Computed values

DFT-PBEsol gives a (100)-oriented surface of In₄GaP₅ (Imm2) (film 6.1 angstroms in thickness) a calculated band gap of 0.53 eV. Measurements on bulk Ga0.2In0.8P (alloy, F-43m) find a band gap of 1.54 eV (single crystal, 300 K, direct, absorption).

PW91 gives InGa₂N₃ (Cmc2₁) a calculated band gap of 1.10 eV.